Within r²SCAN+DMFT on the frontier bands at 600 K, Ti2VO6 (space group P21/c) is found to have an instantaneous local magnetic moment along one axis from DMFT on the frontier bands of 0.99 Bohr magnetons.
VO2 (space group P21/c) (bands: r2scan, kelvin: 600) was studied in r²SCAN+DMFT on the frontier bands at 600 K, where its instantaneous local magnetic moment along one axis from DMFT on the frontier bands equals 1 Bohr magnetons.
Within r²SCAN+DMFT on the frontier bands at 600 K, CaMoO3 (space group P21/m) is found to have an instantaneous local magnetic moment along one axis from DMFT on the frontier bands of 1.34 Bohr magnetons.
Within r²SCAN+DMFT on the frontier bands at 600 K, Sr2CrTiO6 (space group Fm-3m) (bands: r2scan, kelvin: 600) is found to have an instantaneous local magnetic moment along one axis from DMFT on the frontier bands of 1.99 Bohr magnetons.
Within r²SCAN+DMFT on the frontier bands at 600 K, VP2O7 (space group P21) is found to have an instantaneous local magnetic moment along one axis from DMFT on the frontier bands of 1 Bohr magnetons.